Simulation summary

1. V3Ga (P63/mmc, No. 194): PBE magnetic moment 0.31 Bohr magnetons per atom
2. Cr3Nb2WN6 (Cmmm): r2SCAN magnetic moment 0.58 Bohr magnetons per atom
3. CoNi (Pm-3m, No. 221): PBEsol magnetic moment 1.13 Bohr magnetons per atom [expt.: Co0.5Ni0.5 (alloy, fcc, Fm-3m): saturation moment per atom 1.173 μB (298 K)]
4. TiPS3, nanosheet: LDA (remark: doubtful) magnetic moment 0.00 Bohr magnetons per atom
5. Li8VO6 (R-3, No. 148), (0001) biaxial strain, ε = +2%: PBE magnetic moment 0.07 Bohr magnetons per atom
6. LaYNi8B2 (P6/mmm, No. 191): PBE magnetic moment 0.00 Bohr magnetons per atom
7. K3MoF6 (Fm-3m, No. 225): LDA magnetic moment 0.30 Bohr magnetons per atom
8. EuGaO3 (C2/m), +1.6% uniaxial strain along [100]: HSE06 magnetic moment 1.20 Bohr magnetons per atom
9. La2ScFeO6 (R-3, No. 148), under 5 GPa: PBEsol+U magnetic moment 0.50 Bohr magnetons per atom
10. Ni3Ta (I4/mmm, No. 139), using the Ni3Fe cell parameters: PBEsol magnetic moment 0.00 Bohr magnetons per atom
11. Fe2AsBr (P-6m2), at 15 GPa: r2SCAN magnetic moment 0.80 Bohr magnetons per atom
12. Cd3Mn2Te5 (R-3m, No. 166), +1.5% [11-20] uniaxial strain: PBEsol (remark: not the ground state) magnetic moment 0.90 Bohr magnetons per atom